Simulation summary

| Formula | Case | Functional | Remark | C 1s binding energy shift relative to C bonded to 4 H in gas-phase CH$_4$ [eV] | C 1s CLS in the initial-state approximation, relative to C bonded to 4 H in an isolated CH$_4$ molecule [eV] | Final-state relaxation contribution to the C 1s chemical shift from carbon bonded to 4 hydrogen atoms in the free CH$_4$ molecule [eV] |
|---|---|---|---|---|---|---|
| hydroxylated α-Al$_2$O$_3$ (0001) facet with bridge-bonded OH at a surface concentration of 15.3/nm² | C atom (bonded to 2 H, and to O of the surface) of intact adsorbed CH2, coverage 0.73 per nm² | r2SCAN ΔSCF on r2SCAN+rVV10 geometries | not checked against measurements; at best metastable, as a reacted form is lower | -2.37 | -0.32 | -2.05 |